DFT results

HSE06+D3 gives CdI2-type MgI2 a net magnetic moment of 0.0 μB/atom.
vdW-DF-cx gives Hg3TeI (space group C2/m) a net magnetic moment of 0.0 μB/atom.
r²SCAN predicts that rubidium copper oxide (Rb2CuO2) (space group I4/mmm) (remark: the magnetic order is undecided) has a net magnetic moment of 0.0 μB/atom.
r²SCAN gives EuTl3 intermetallic (space group C2/m) a net magnetic moment of 0.0 μB/atom.
r²SCAN+U gives cesium nickel aluminum oxide (Cs3NiAlO5) (space group Cmcm) a net magnetic moment of 0.0 μB/atom.
r²SCAN gives gadolinium tungsten beryllium boride (GdW2BeB5) (space group P63/mmc) (remark: the magnetic order is undecided) a net magnetic moment of 0.0 μB/atom.
r²SCAN+U predicts that Ba3LaCrTc3O12 (space group Pmm2) has a net magnetic moment of 0.0 μB/atom.
r²SCAN predicts that Li2TaN2 (space group P-3m1) has a net magnetic moment of 0.0 μB/atom.
r²SCAN+U gives manganese vanadium oxide (MnV2O5) (space group P1) a net magnetic moment of 0.9 μB/atom.
PBE predicts that manganese carbide (Mn3C) (space group Pnma) has a net magnetic moment of 0.0 μB/atom.
r²SCAN gives Cu5O2(PO4)2 (space group P-1) a net magnetic moment of 0.0 μB/atom.
r²SCAN gives LiZnBN2 (space group I-4m2) a net magnetic moment of 0.0 μB/atom.